Simulation summary

Task: estimate the r2SCAN meta-GGA result for SrTaNbIr2 (I-4m2).
Answer: electronic DOS at the Fermi energy 0.55 per eV per atom

Q: What does r2SCAN meta-GGA give for intermetallic ScHfNi2Al4 (Amm2)?
A: The imaginary part of the dielectric constant due to interband transitions at 0.5 eV is 19, the imaginary part of the dielectric constant due to interband transitions at 0.75 eV is 21, the imaginary part of the dielectric constant due to interband transitions at 1 eV is 31, the imaginary part of the dielectric constant due to interband transitions at 1.25 eV is 38, the imaginary part of the dielectric constant due to interband transitions at 1.5 eV is 36 and the imaginary part of the dielectric constant due to interband transitions at 2 eV is 21.